First-principles data

When a (110)-oriented film of lithium iodide (about 11 Å thick, with H for the outermost I) is calculated with PBE, the z_max − z_min of the atomic positions is 7.494 Å and the first-neighbor distance from a substitutional site to the film's host atoms is 2.295 Å.
When a neutral selenium vacancy (VSe) (next to 2 Bi and 1 Sb) in a sheet of BiSbSe2Te (20-atom cell) is calculated with PBEsol, the z_max − z_min of the atomic positions is 7.161 Å, the mean outward relaxation of the nearest neighbours around the defect is -0.056 Å and the maximum host-atom displacement is 0.167 Å.
When a neutral tellurium vacancy (VTe) (next to 2 Bi and 1 Sb) in a sheet of BiSbSeTe2 (20-atom cell) is calculated with PBE, the z_max − z_min of the atomic positions is 7.180 Å, the mean outward relaxation of the nearest neighbours around the defect is -0.126 Å and the maximum host-atom displacement is 0.344 Å.
We ran PBE+D3(BJ) on a 2D form of MoNbSe4 [Pmma, orthorhombic] (4 layers) (remark: doubtful: the cell may not be fully relaxed) and found that its z_max − z_min of the atomic positions is 22.24 Å and its mean interlayer spacing ⟨d⟩ is 6.274 Å.
We ran r2SCAN on P substituting for C in a sheet of C (1.39% P) and found that its z_max − z_min of the atomic positions is 1.334 Å, its mean distance between the dopant and its 3 nearest neighbours is 1.721 Å and its per-atom area change ΔA/A0 is 0.459 %.
When lithium at the cobalt position (LiCo) in a sheet of cobalt dichloride (14.3% Li) is calculated with PBEsol, the z_max − z_min of the atomic positions is 2.814 Å, the mean distance between the dopant and its 6 nearest neighbours is 2.466 Å and the per-atom area change ΔA/A0 is -0.652 %.
When a neutral sulfur vacancy (VS) (site 2 of 2) in a sheet of diarsenic trisulfide (30-atom cell) is calculated with PBEsol, the z_max − z_min of the atomic positions is 3.013 Å, the mean outward relaxation of the nearest neighbours around the defect is -0.199 Å and the maximum host-atom displacement is 0.821 Å.
We ran PBEsol on neutral tin on the lead site (SnPb) in a sheet of C3PbSi3Sn (32-atom cell) and found that its z_max − z_min of the atomic positions is 10.67 Å, its mean outward relaxation of the nearest neighbours around the defect is 0.007 Å and its maximum host-atom displacement is 0.052 Å.